DFT results

| Compound | Case | Functional | Remark | Result |
|---|---|---|---|---|
| gaseous TiEtCl | name: chloro(ethyl)titanium | ωB97M-V//ωB97X-D3(BJ) | not a one-electron transition, so may not be a spectrum's first strong band | titanium 3d content of the orbital vacated by vertical electron removal 93 %; proportion of the orbital vacated on vertical ionisation lying outside the occupied shells of the free atoms 6 %; rms radius of the hole orbital for vertical ionization 1.0 Å |
| gaseous TiF2(OH) | name: difluoro(hydroxo)titanium | ωB97M-V//ωB97X-D3(BJ) | - | titanium 3d content of the orbital vacated by vertical electron removal 75 %; titanium 4s content of the orbital vacated by vertical electron removal 16 %; proportion of the orbital vacated on vertical ionisation lying outside the occupied shells of the free atoms 6 %; rms radius of the hole orbital for vertical ionization 1.1 Å |
| gaseous TiHF2 | name: difluorohydridotitanium | ωB97M-V//ωB97X-D3(BJ) | - | titanium 3d content of the orbital vacated by vertical electron removal 73 %; titanium 4s content of the orbital vacated by vertical electron removal 15 %; proportion of the orbital vacated on vertical ionisation lying outside the occupied shells of the free atoms 6 %; rms radius of the hole orbital for vertical ionization 1.2 Å |
| gaseous TiCpBr | name: bromo(cyclopentadienyl)titanium | ωB97M-V//ωB97X-D3(BJ) | - | titanium 3d content of the orbital vacated by vertical electron removal 71 %; titanium 4s content of the orbital vacated by vertical electron removal 21 %; rms radius of the hole orbital for vertical ionization 1.4 Å |
| gaseous TiBr3 | name: titanium tribromide | ωB97M-V//ωB97X-D3(BJ) | - | titanium 3d content of the orbital vacated by vertical electron removal 81 %; titanium 4s content of the orbital vacated by vertical electron removal 9 %; proportion of the orbital vacated on vertical ionisation lying outside the occupied shells of the free atoms 6 %; rms radius of the hole orbital for vertical ionization 1.1 Å |
| gaseous TiCl2(NEt2) | name: dichloro(diethylamido)titanium | ωB97M-V//ωB97X-D3(BJ) | - | titanium 3d content of the orbital vacated by vertical electron removal 80 %; titanium 4s content of the orbital vacated by vertical electron removal 11 %; proportion of the orbital vacated on vertical ionisation lying outside the occupied shells of the free atoms 5 %; rms radius of the hole orbital for vertical ionization 1.2 Å |
| gaseous TiFCl | name: chlorofluorotitanium | ωB97M-V//ωB97X-D3(BJ) | - | titanium 3d content of the orbital vacated by vertical electron removal 53 %; titanium 4s content of the orbital vacated by vertical electron removal 39 %; proportion of the orbital vacated on vertical ionisation lying outside the occupied shells of the free atoms 4 %; rms radius of the hole orbital for vertical ionization 1.5 Å |
| gaseous TiMeF2 | name: difluoro(methyl)titanium | ωB97M-V//ωB97X-D3(BJ) | - | titanium 3d content of the orbital vacated by vertical electron removal 70 %; titanium 4s content of the orbital vacated by vertical electron removal 16 %; carbon 2p content of the orbital vacated by vertical electron removal 6 %; proportion of the orbital vacated on vertical ionisation lying outside the occupied shells of the free atoms 5 %; rms radius of the hole orbital for vertical ionization 1.2 Å |
| gaseous TiI2 | name: titanium diiodide | ωB97M-V//ωB97X-D3(BJ) | - | titanium 3d content of the orbital vacated by vertical electron removal 66 %; titanium 4s content of the orbital vacated by vertical electron removal 26 %; iodine 5p content of the orbital vacated by vertical electron removal 5 %; rms radius of the hole orbital for vertical ionization 1.4 Å |
| gaseous TiCpH | name: (cyclopentadienyl)hydridotitanium | ωB97M-V//ωB97X-D3(BJ) | - | titanium 3d content of the orbital vacated by vertical electron removal 60 %; titanium 4s content of the orbital vacated by vertical electron removal 28 %; hydrogen 1s content of the orbital vacated by vertical electron removal 8 %; rms radius of the hole orbital for vertical ionization 1.5 Å |